{"formula": "OH-terminated amorphous InGaZnO4 (6.9 OH nm⁻²)", "case": "band of the O-H stretch of weakly hydrogen-bonded OH bonded to two Zn (one mode per cell) at the reacting site before the step O-SiH3* + H2O → O-SiH2(OH)* + H2 (earlier: SiH3(NiPr2) binds at O-H and loses NiPr2 as HNiPr2), 1.2 nm² surface cell", "xc": "rev-vdW-DF2", "remark": "one small patch, and a learned potential made the glass", "mean length of the stretching bonds [Å]": 0.983}
{"formula": "HfO2:(Sr,Mo) in the polar Pca2₁ phase, on 6.25% and 6.25% of cation sites respectively", "case": "stress-free, one Hf28Sr2Mo2O64 SQS, monodomain, 1 = long axis, 3 = polarization direction with fluorite as the nonpolar reference", "xc": "DFT (LDA)", "remark": "not checked against measurements", "piezoelectric constant d33,f of a clamped film (along c) [pm/V]": -4.81}
{"formula": "a bilayer of HfSSe (S-Hf-Se from the bottom) on HfSSe (Se-Hf-S from the bottom) sliding from AcB CbA to AcB AcB stacking", "case": "sites lettered from the bottom, anions in capitals", "xc": "rev-vdW-DF2", "remark": "not checked against measurements", "lattice constant (fixed at the lone layer's) [Å]": 3.675}
{"formula": "single-layer α-In2Se3-structured Ga2SeTe2 with atomic planes Se/Ga/Te/Ga/Te from the bottom up", "case": "polar structure (tetrahedral metal below), homogeneous polarization reversal with the lattice held fixed", "xc": "DFT (LDA)", "remark": "not checked against measurements; rough, as the gap is nearly or fully closed; the gap closes away from the polar form, so it's sensitive to the k-mesh", "switching barrier (from the polar form) [meV per 5-atom cell]": 71.04, "switching barrier (back from the reversed form) [meV per 5-atom cell]": 5.33}
{"formula": "bare (0001) β-Si3N4", "case": "F atom (bonded to Si of the surface; F-surface Si 1.57 Å) of the adsorbed product of the step WF5* → WF4* + F* (earlier: WF6 dissociates at its bond to F), adsorbed at a surface density of 0.67 × 10¹⁴ per cm²", "xc": "r2SCAN+rVV10", "remark": "the surface is metastable, as it has a lower form; the product may have lower forms", "height above the adsorbate-free surface's top heavy atom [Å]": 1.0}
{"formula": "gaseous Fe(CO)3(thf)", "case": "name: tricarbonyl(tetrahydrofuran)iron", "xc": "ωB97M-V//ωB97X-D3(BJ)", "remark": "not checked against measurements; spin-contaminated", "vertical electron affinity [eV]": 0.10, "adiabatic electron affinity [eV]": 0.60, "anion vertical detachment energy [eV]": 1.20}
{"formula": "C interstitial near the Al2O3/4H-SiC(0001) interface", "case": "0.6 Å into the amorphous Al2O3 from interface 2, the C face, (000-1), of 4H-SiC against Al2O3, bonded to 1 C + 1 O at charge +2, bonded to 1 Al + 1 C + 1 O at charge -4", "xc": "hybrid DFT (HSE06)", "remark": "one site in one model; a metastable level; this method missed its lab check", "transition level above valence band of 4H-SiC (+2/+1) [eV]": 0.78, "transition level below conduction band of 4H-SiC (+2/+1) [eV]": 2.35, "transition level above valence band of amorphous Al2O3 (+2/+1) [eV]": 3.17, "transition level below conduction band of amorphous Al2O3 (+2/+1) [eV]": 2.27}
{"formula": "reaction Ru(cymene)(chd)* → Ru(cyclo[CH2CHCHCHCHCH])(cymene)* + H* on Ru(0001) precovered with 5.0 O per nm²", "case": "1.59 nm² cell, chd: 1,3-cyclohexadiene, cymene: p-cymene", "xc": "r2SCAN+rVV10//rev-vdW-DF2", "remark": "the same calculation in rev-vdW-DF2 missed its lab check on clean surfaces' barriers; any barrier to entering the layer is left out", "energy of the transition state relative to the gas-phase reactant [eV]": -0.98}